* intermetallic Ba<sub>3</sub>In<sub>4</sub> [Immm]: DFT-r2SCAN electron occupation of the 5p subshell per barium atom 6.0, centre of gravity of the occupied Ba 5p states with respect to the Fermi energy -14.15 eV, electron occupation of the 5s subshell per indium atom 1.3, centre of gravity of the occupied In 5s states with respect to the Fermi energy -5.24 eV, electron occupation of the 5p subshell per indium atom 2.7, centre of gravity of the occupied In 5p states with respect to the Fermi energy -1.53 eV
* K2MgO2 [Ibam]: DFT-r2SCAN electric field gradient (EFG) V<sub>zz</sub> at potassium nuclei -3.51 ×10²¹ V/m², electric field gradient asymmetry η at the potassium nucleus 0.78, K NQCC (absolute value) 5.11 MHz, K NQR frequency ν<sub>NQR</sub> (highest line) 2.80 MHz, electric field gradient (EFG) V<sub>zz</sub> at magnesium nuclei -1.96 ×10²¹ V/m², electric field gradient asymmetry η at the magnesium nucleus 0.39
* CuMn<sub>2</sub>Se<sub>2</sub>S<sub>2</sub> [F-43m]: DFT-r2SCAN formation enthalpy -0.71 eV/atom
* yttrium iron gold carbide Y<sub>2</sub>FeAuC [P4/mmm]: DFT-r2SCAN largest on-site spin moment (sphere-integrated) 2.04 μB
* intermetallic TiTa<sub>3</sub>Cr<sub>8</sub> [R3m]: DFT-r2SCAN mean Bader charge on titanium atoms 1.35 e, mean Bader charge on tantalum atoms 0.67 e, mean Bader charge on chromium atoms -0.42 e
* intermetallic YScIn<sub>2</sub> [Pmmm]: DFT-r2SCAN Y 4d PDOS at E<sub>F</sub> (states/eV/Y atom) 0.61, Sc 3d PDOS at E<sub>F</sub> (states/eV/Sc atom) 0.96, In 5s PDOS at E<sub>F</sub> (states/eV/In atom) 0.035, In 5p PDOS at E<sub>F</sub> (states/eV/In atom) 0.22
* thallium yttrium indium iodide TlYIn<sub>2</sub>I<sub>6</sub> [R3]: r²SCAN+rVV10 formation enthalpy -0.94 eV/atom
* cesium tetraiodoferrate(III) (CsFeI<sub>4</sub>) [P2<sub>1</sub>/c]: r²SCAN+U+rVV10 largest on-site spin moment (sphere-integrated) 3.82 μB, energy of the most stable non-altermagnetic spin configuration with respect to the most stable altermagnetic one -7.8 meV per magnetic atom
* intermetallic Ta<sub>5</sub>FeRu<sub>4</sub> [P4/mmm]: DFT-r2SCAN magnetic moment 0.12 μ_B/atom
* C15 UMn<sub>2</sub>: DFT-r2SCAN electron occupation of the 6d subshell per uranium atom 3.2, centre of gravity of the occupied U 6d states with respect to the Fermi energy -2.49 eV, electron occupation of the 5f subshell per uranium atom 3.0, centre of gravity of the occupied U 5f states with respect to the Fermi energy -0.80 eV, electron occupation of the 3d subshell per manganese atom 5.7, centre of gravity of the occupied Mn 3d states with respect to the Fermi energy -2.22 eV
* LaPt2Al [Pnma]: DFT-r2SCAN La 5d PDOS at E<sub>F</sub> (states/eV/La atom) 0.67, La 4f PDOS at E<sub>F</sub> (states/eV/La atom) 0.095, Pt 5d PDOS at E<sub>F</sub> (states/eV/Pt atom) 0.20, Al 3p PDOS at E<sub>F</sub> (states/eV/Al atom) 0.62
* Ge<sub>3</sub>O<sub>4</sub> [Pbam]: DFT-r2SCAN splitting of the top two valence bands 0.05 eV
* strontium scandium plutonium oxide SrScPuO<sub>6</sub> [P-31c]: DFT-r2SCAN effective density of states at the valence band edge at 300 K 9.8e+19 per cm³, energy offset ΔE to the next same-spin valence band 0.08 eV, energy distance to the opposite-spin VBM 0.12 eV
* intermetallic Sc<sub>2</sub>FeAl<sub>3</sub> [P6<sub>3</sub>/mmc]: DFT-r2SCAN volume per atom 17.1 Å^3/atom
* sodium lithium titanium oxide Na<sub>3</sub>LiTi<sub>2</sub>O<sub>6</sub> [C2/m]: DFT-r2SCAN average electron effective mass 3.60 m₀
* C<sub>32</sub>H<sub>28</sub>Cl<sub>2</sub>CuN<sub>4</sub> [P-1]: r²SCAN+rVV10 electric field gradient (EFG) V<sub>zz</sub> at copper nuclei -3.20 ×10²¹ V/m², electric field gradient asymmetry η at the copper nucleus 0.89, Cu NQCC (absolute value) 17.0 MHz, Cu NQR frequency ν<sub>NQR</sub> (highest line) 9.57 MHz, electric field gradient (EFG) V<sub>zz</sub> at chlorine nuclei 13.6 ×10²¹ V/m², electric field gradient asymmetry η at the chlorine nucleus 0.35
* Sr2MgZn4Sn3 [P-4m2]: DFT-r2SCAN average Bader volume per Sr atom 20.4 Å3, average Bader volume per Mg atom 8.7 Å3, average Bader volume per Zn atom 22.7 Å3, average Bader volume per Sn atom 32.3 Å3
* KMoF4 [P-1]: r²SCAN+U energy offset ΔE to the next same-spin valence band 0.11 eV
* tantalum chromium silicide Ta<sub>2</sub>CrSi<sub>6</sub> [C222]: DFT-r2SCAN normalized volume derivative of the magnetic moment, (V/M)(dM/dV) 4.39, bulk modulus 177 GPa
* sodium lanthanum cerium fluoride Na<sub>2</sub>LaCeF<sub>8</sub> [I-4m2]: r²SCAN+U energy above hull (E<sub>hull</sub>) 27 meV atom⁻¹, volumetric mass density 4.44 g/cm³
* NiHfAsO<sub>6</sub> [P4<sub>2</sub>nm]: r²SCAN+U magnetisation μ<sub>0M</sub> 0.12 T
* strontium nickel palladium antimonide Sr<sub>2</sub>Ni<sub>3</sub>PdSb<sub>4</sub> [P-4m2]: DFT-r2SCAN calculated electronic band gap E<sub>g</sub> with SOC included 0.00 eV
* intermetallic ScMgGaAl [Pmmm]: DFT-r2SCAN ρ × λ (worst axis) 16.4 ×10⁻¹⁶ Ω m²
* bismuth manganese chloride BiMn<sub>2</sub>Cl<sub>8</sub> [P-1]: r²SCAN+U+rVV10 size of the spin moment per manganese atom with spin-orbit interaction included 4.13 μB